Calculations on wurtzite GaP (under biaxial strain of -1.5% in the (10-10) plane) with r2SCAN+D3(BJ)-ATM yield an ε_s of 10.8. In experiments on unstrained GaP (zincblende, F-43m), the static permittivity is 11.1 (300 K).

With N12, we obtain for tetragonal ZnTiSc2N [P4/mmm, no. 123] a V/N of 15.4 Å^3/atom.

With WC, we obtain for Zr3Mo3N4 [R32] a density of states within about 0.2 eV of the Fermi energy of 0.530 states/eV per atom.

With HSE06+D3(BJ), we obtain for monoclinic SnHfSe3S [Cm, no. 8] (remark: doubtful) a m_e* of 0.46 m_e.

With PET-OMAD-S (machine-learned potential), we obtain for trigonal PtB [P-3m1, no. 164] a bulk modulus of 198 GPa.

With vdW-DF3-opt1, we obtain for YFI2 [P63/mmc] a formation energy from the elements of -2.64 eV atom⁻¹.

With AM05, we obtain for B2 CoAl [Pm-3m] (+3% shear strain between [001] and [110]) a lowest zone-centre optic mode frequency (negative when imaginary) of 325.2 cm⁻¹.

Calculations on hexagonal CuPdLa2Ge2 [P-6m2, no. 187] (under 3 GPa pressure) with DFT (r2SCAN) yield a V/N of 21.9 Å^3/atom.